Calculated properties

## bismuth(III) telluride (#42)
r2SCAN+rVV10 results
effective mass of electrons in the layer plane: 0.11 mₑ
electron density-of-states effective mass: 0.15 mₑ
N_C (300 K): 1.5e+18 cm^-3
energy separation between the two lowest conduction bands: 0.58 eV
hole effective mass m_h*: 0.37 mₑ
in-plane hole effective mass: 0.37 mₑ
experiment: Bi2Te3 (R-3m): hole mass = 0.2 m_e (300 K)

## Ti2RhAl (I4/mmm)
DFT (r2SCAN) results
imaginary part of the interband dielectric function at 0.5 eV: 45
imaginary part of the interband dielectric function at 0.75 eV: 68
imaginary part of the interband dielectric function at 1 eV: 53
imaginary part of the interband dielectric function at 1.25 eV: 35
imaginary part of the interband dielectric function at 1.5 eV: 28
imaginary part of the interband dielectric function at 2 eV: 19

## CaYPd5Ge2 (#123)
DFT (r2SCAN) results
unscreened intraband plasma energy: 4.37 eV
lowest plasmon energy ħω_pl: 11.63 eV
plasmonic quality factor −ε_1/ε_2 at 633 nm: 0.69
opaque-surface solar absorptance α_sol: 38 %
luminous transmittance T_lum for a 10 nm thin film: 34 %
hyperbolic bandwidth: 0.00 eV

## MgHf2Zr3 (#123)
DFT (r2SCAN) results
V/N: 23.0 Å^3/atom

## Sc10Sb3Te3 (#189)
DFT (r2SCAN) results
EFG tensor eigenvalue V_zz for Sb: 4.54 ×10²¹ V/m²
Sb-site field-gradient asymmetry parameter: 0.22
abs(C_Q) for Sb: 59.7 MHz
highest-frequency Sb NQR line: 17.7 MHz
EFG tensor eigenvalue V_zz for Te: 1.62 ×10²¹ V/m²
Te-site field-gradient asymmetry parameter: 0.55

## ordered Ba0.3Sr0.7 (#38)
DFT (r2SCAN) results
density of states at the Fermi level: 0.52 per eV per atom

## Ca3BrCl5 (#65)
r2SCAN+rVV10 results
V/N: 28.8 Å^3/atom

## AgBi2F12 (P-1)
r2SCAN+rVV10 results
bandgap pressure coefficient α_P: -41.0 meV/GPa
calculated change in band gap per unit volumetric strain: 0.95 eV
calculated dE_g^dir/d ln V: 0.56 eV
d ln M/d ln V: -0.06
bulk modulus under hydrostatic loading: 23.2 GPa